Simulation summary

When Se substituting for S (site 1 of 3) in Ag3AsS4 [Pmn21] (1 in 16) is calculated with MACE-MPA-0 (machine-learned potential), the energy of substitution is 0.04 eV.
We ran GGA-PBEsol on a (100) film of HfRhSi (about 13 Å thick, with Ti for the outermost Hf) and found that its DOS near EF (about ±0.2 eV) is 0.717 states/eV per atom.
We ran LDA on the (100) surface of LaRuFeP2 [I-4m2] (9.8 Å film) and found that its work function is 4.44 eV.
When Nb4Co5Sb5 [I-4] is calculated with r²SCAN, the lattice parameter along the a axis is 9.274 Å and the c is 5.916 Å.
We ran rev-vdW-DF2 on neutral Sn on the Hf site (SnHf) (site 1 of 2) in ordered HfSnS1.5Se2.5 [P3m1] (vs. pure elements, 36 atoms/cell) and found that its defect formation energy is 3.78 eV.
We ran r2SCAN+D3(BJ)-ATM on In substituting for Se (site 2 of 3) in HfSe3 [P21/m] (1 in 24) (remark: doubtful) and found that its energy of substitution is 0.37 eV.
We ran SOGGA11 on TiTaGe [I4/mmm] and found that its DOS near EF (about ±0.4 eV) is 0.676 states/eV per atom.
When a Cl-on-N substitution (Cl(N)) in V3Ga2N [P4_132] (1/4 substitution) is calculated with PET-MAD-S 1.6 (machine-learned potential), the energy of substitution is 2.97 eV.
We ran HISS on Nb2Pt2S7Br [Cm] (far pair) (remark: doubtful: the average over energy may be far from the value at the Fermi level itself, and can even change the other way) and found that its DOS near EF (about ±0.4 eV) is 0.235 states/eV per atom.
We ran r2SCAN+D3(BJ) on ordered TiMoS2.5Se1.5 [P3m1] and found that its DOS near EF (about ±0.4 eV) is 0.251 states/eV per atom.
When ordered Cd0.5Zn0.5S [I-42d] is calculated with MACE-MPA-0 (machine-learned potential), the volume is 23.0 Å³ per atom.
We ran r²SCAN on the (010) facet of ordered NbW0.5Mo1.5 [Cmmm] (film thickness 13.5 Å) and found that its specific surface energy is 2.96 J/m2.